{"compound": "gallium zinc oxide (amorphous, 5 Ga per 1 Zn)", "system": "O atom (neighbours Ga at 1.78 Å (which has 4 O), Ga at 1.79 Å (5 O); 2.93 Å from the defect) at an O vacancy (charge 0; the missing O was bonded to 3 Ga; nearest metals Ga at 1.4 Å, Ga at 1.5 Å, Ga at 2.1 Å, Ga at 3.2 Å and Ga at 3.3 Å), convolved with a 1 eV broadening function, energies calibrated on the observed peak of ZnO", "method": "r2SCAN with half a core hole", "remark": "such values missed their lab check; a learned potential made the glass", "O K-edge absorption onset at a cross section of 0.25 Mb [eV]": 531.87, "O K-edge absorption centroid position in the 528–548 eV window [eV]": 539.08, "O K-edge XANES peak energy (peak 1 of 2) [eV]": 534.1, "energy of the 2nd of 2 peaks in the O K-edge XANES [eV]": 537.9}
{"compound": "amorphous InGaZnO4 generated with a cooling rate of 3 K/ps", "system": "mean spectrum of 8 random O atoms, quenched structure 8, no defects, broadening of 1 eV, energy axis shifted so the ZnO peak matches experiment", "method": "LAK with a full core hole on r2SCAN geometries", "remark": "such values missed their lab check; a learned potential made the glass", "O K-edge absorption onset at a cross section of 0.25 Mb [eV]": 531.97, "O K-edge absorption centroid position in the 528–548 eV window [eV]": 538.54, "E_peak of the O K-edge absorption (single peak) [eV]": 534.3}